{"compound": "HfSe₂", "system": "neutral Se vacancy in a sheet, 36-atom supercell", "method": "DFT (LDA)", "work function [eV]": 5.05}
{"compound": "Fe3Co2", "space_group": "I4/mmm", "system": "(001) surface, 7.0 Å film", "method": "PET-OMat-S (machine-learned potential)", "specific surface energy [J m⁻²]": 2.69}
{"compound": "InSi₂TaO₈", "space_group": "I4̄m2, no. 119", "system": "Pb substituting for In, on 1 of 4 sublattice sites", "method": "DFT (PBE)", "computed max. energy gap near E_F [eV]": 1.661, "computed gap between the highest occupied and lowest unoccupied levels [eV]": 0.000}
{"compound": "BiSbS₃", "space_group": "R3m, no. 160", "system": "2D sheet, 1 layer thick", "method": "PET-OMat-S+D3(BJ) (machine-learned potential)", "formation enthalpy [eV/atom]": -0.35}
{"compound": "ordered Ge₀.₅SiSn₀.₅C", "space_group": "Cm, no. 8", "system": "(010) face, 5.1 Å thick film", "method": "DFT (PBEsol)", "electronic DOS in a window of about ±0.2 eV centered on the Fermi energy [states/eV per atom]": 0.404}
{"compound": "ordered SrHf₀.₅Ti₀.₅O₃", "space_group": "I4/m, no. 87", "system": "Nb substituting for Hf, on 1 of 4 sublattice sites", "method": "revPBE", "remark": "doubtful: the moment doesn't fit the electron count, so bands are partly filled on this k-mesh", "total magnetization of the cell [μB]": 0.543, "maximum local spin moment [μB]": 0.115}
{"compound": "WSiC₂", "space_group": "P6₃mc, no. 186", "system": "(112̄0) face, 4.7 Å thick film", "method": "DFT (PBE)", "work function [eV]": 4.66}
{"compound": "InAlN2", "space_group": "I-42d", "system": "neutral N vacancy, 32-atom cell", "method": "DFT (PBE)", "remark": "doubtful", "total magnetization of the cell [μB]": 0.092, "maximum local spin moment [μB]": 0.016}